Within N12, ordered Pb₅MgTe₁.₅Se₃S₁.₅ (I4/mmm) (remark: doubtful: it includes the strain energy of another functional's geometry) is found to have an energy of mixing from Pb5MgSe3S3 and Pb5MgTe3Se3 in the P4/mmm structure of 9.188 meV/atom.